MACE-MPA-0 (machine-learned potential) gives the (101) surface of TiNb2 intermetallic in #139 (12.4 Å film) a surface energy of 2.03 J/m².
HSE03 predicts that the (100) surface of Zr2Co2Au intermetallic in #127 (10.3 Å film) (remark: doubtful: it includes the strain energy of another functional's geometry) has a surface energy of 2.03 J/m².
HSE06 predicts that the (11-20) surface of Ga3Al2N3P2 in R3m (6.8 Å film) (remark: doubtful: it includes the strain energy of another functional's geometry) has a surface energy of 0.60 J/m².
PBEsol predicts that the (001) surface of nickel bismuth oxide NiBi2O6 in #136 (19.5 Å film) has a surface energy of 1.05 J/m².